Computed values

Ba2AgGa4Ge3 in P-4m2, no. 115, neutral Ga-on-Ge antisite (5-fold site), supercell size: 30 atoms, reference: pure elements; DFT-HSE06 (remark: doubtful: it includes the strain energy of another functional's geometry); formation energy -0.24 eV
Pb2Bi2S3Po2 in P-3m1; DFT-HSE06; calculated widest gap near the Fermi level 0.624 eV; calculated gap between filled and empty levels 0.624 eV
CrCuAl in P4/nmm, no. 129; DFT-r2SCAN; lattice constant a 2.944 Å; lattice constant c 8.504 Å
Sr2Ag in I4/mcm, (101) surface, 10.5 Å film; DFT-PBEsol; surface energy 0.46 J/m²
VCr2AlB4 in Pmmm, no. 47, substitutional Zr impurity at the vanadium site, 1 of 4 replaced; DFT-r2SCAN; substitution energy 1.10 eV
Ta5Mo4Co in P4/mmm, no. 123, (110) slab, film thickness 4.5 Å; DFT-PBEsol (remark: doubtful); density of states within about 0.2 eV of the Fermi level 1.259 states/eV per atom
La2ScPd4Si3 in P-4m2, neutral La vacancy, 30-atom cell, from the pure elements; PET-OMAD-S (machine-learned potential); formation energy 3.63 eV
V2SeS3H2 in Pm; rev-vdW-DF2; onset of strong absorption (10 per μm) 1.852 eV; reflectance at 589 nm 51.22 %; refractive index at 589 nm 5.709; extinction coefficient at 589 nm 1.342; refractive index at 193 nm 0.943; extinction coefficient at 193 nm 1.899